According to mBEEF, monoclinic Ag3 Mg2 O6 Pt1 (100) (#12) (7.6 Å thick layer) has a density of states N(E) averaged over approximately E_F ± 0.2 eV of 0.400 states/eV per atom. At the GAM level, the (111) surface of Mg2Sc6N (Fm-3m) (20.9 Å film) shows a density of states N(E) averaged over approximately E_F ± 0.2 eV of 1.178 states/eV per atom. According to N12, tetragonal Hf1 Sn1 Zr1 (100) (#129) (6.1 Å thick layer) has a density of states N(E) averaged over approximately E_F ± 0.2 eV of 1.630 states/eV per atom. At the r2SCAN+SOC level, the (010) surface of Sc3Rh (Pnma) (8.4 Å film) shows a density of states N(E) averaged over approximately E_F ± 0.2 eV of 1.347 states/eV per atom. At the WC level, orthorhombic Ba1 Hg2 (110) (#74) (8.6 Å thick layer) shows a density of states N(E) averaged over approximately E_F ± 0.2 eV of 0.735 states/eV per atom. At the r2SCAN level, the (001) surface of Ag2PO4 (Fddd) (8.9 Å film) shows a density of states N(E) averaged over approximately E_F ± 0.2 eV of 0.448 states/eV per atom. At the r2SCAN+D3(BJ)-ATM level, the (001) surface of Ag8Cu (P-1) (12.2 Å film) shows a density of states N(E) averaged over approximately E_F ± 0.2 eV of 0.261 states/eV per atom. At the PBEsol level, a film with its surfaces parallel to the (0001) planes of Nb5 Ta2 (around 13 Å thick, {111} surface in the parent cubic setting, substitutional V on the outermost Ta sites) shows a density of states N(E) averaged over approximately E_F ± 0.2 eV of 1.199 states/eV per atom, a spin polarization near E_F of 1.81 % and a largest single-site spin moment (m_max) of 0.201 μB. At the PBEsol level, tetragonal Na2 Ni1 O2 Rb1 (100) (#139) (9.3 Å thick layer) shows a density of states N(E) averaged over approximately E_F ± 0.2 eV of 0.773 states/eV per atom, a spin polarization near E_F of -99.87 % and a largest single-site spin moment (m_max) of 0.833 μB. According to r2SCAN+SOC, tetragonal In3 Ti2 (110) (#83) (9.5 Å thick layer) has a density of states N(E) averaged over approximately E_F ± 0.2 eV of 0.887 states/eV per atom. According to vdW-DF-cx, monoclinic Al7 Ga5 (100) (#12) (13.1 Å thick layer) (remark: doubtful) has a density of states N(E) averaged over approximately E_F ± 0.2 eV of 0.355 states/eV per atom. According to HSE06, orthorhombic Cu2 La3 Sn2 (#71) has a density of states N(E) averaged over approximately E_F ± 0.2 eV of 0.490 states/eV per atom, a spin polarization near E_F of 49.89 % and a largest single-site spin moment (m_max) of 0.160 μB. At the PBEsol level, trigonal As2 C2 Hf1 Ta3 (11-20) (#156) (6.6 Å thick layer) shows a density of states N(E) averaged over approximately E_F ± 0.2 eV of 0.538 states/eV per atom. According to HSE06, tetragonal Pt8 Ru1 (#139) has a density of states N(E) averaged over approximately E_F ± 0.2 eV of 1.186 states/eV per atom. At the HSE06 level, the (100) surface of RhAg2F8 (C2/m) (9.6 Å film) shows a density of states N(E) averaged over approximately E_F ± 0.2 eV of 0.191 states/eV per atom, a spin polarization near E_F of -100 % and a largest single-site spin moment (m_max) of 0.980 μB. At the PBEsol level, the (110) surface of Cu3BiSe4 (Pmn21) (10.4 Å film) shows a density of states N(E) averaged over approximately E_F ± 0.2 eV of 0.666 states/eV per atom. At the r2SCAN+D4 level, tetragonal Ga1 La5 Se4 (#87) shows a density of states N(E) averaged over approximately E_F ± 0.2 eV of 0.432 states/eV per atom. According to LDA, CrNiN2 (I-42d) has a density of states N(E) averaged over approximately E_F ± 0.2 eV of 0.592 states/eV per atom, a spin polarization near E_F of 11.86 % and a largest single-site spin moment (m_max) of 0.277 μB. According to r2SCAN, PtCuZn3 (C2/c) has a density of states N(E) averaged over approximately E_F ± 0.2 eV of 0.289 states/eV per atom. At the LDA level, the (100) surface of Rb2OsCl4Br2 (I4/mmm) (10.7 Å film) shows a density of states N(E) averaged over approximately E_F ± 0.2 eV of 0.692 states/eV per atom, a spin polarization near E_F of -98.78 % and a largest single-site spin moment (m_max) of 1.301 μB. At the PBEsol level, monoclinic Ni3 Si4 (010) (#12) (9.0 Å thick layer) shows a density of states N(E) averaged over approximately E_F ± 0.2 eV of 0.445 states/eV per atom. At the r2SCAN+SOC level, rhombohedral S3 Sr4 (10-11) (#166) (3.6 Å thick layer) shows a density of states N(E) averaged over approximately E_F ± 0.2 eV of 0.395 states/eV per atom. At the HISS level, tetragonal As1 Y1 Zr1 (100) (#139) (8.1 Å thick layer) shows a density of states N(E) averaged over approximately E_F ± 0.2 eV of 0.671 states/eV per atom. At the r2SCAN+SOC level, orthorhombic Au1 La2 (001) (#62) (9.4 Å thick layer) shows a density of states N(E) averaged over approximately E_F ± 0.2 eV of 1.180 states/eV per atom.